GaN, Be_Ga-Be_Ga associate, charge -1, Cs symmetry, local vibrational mode: the 9th highest of 9, in a phonon gap; r2SCAN meta-GGA; inclination to the crystallographic c axis of the motion of whichever defect Be is nearer to its closest N 6 deg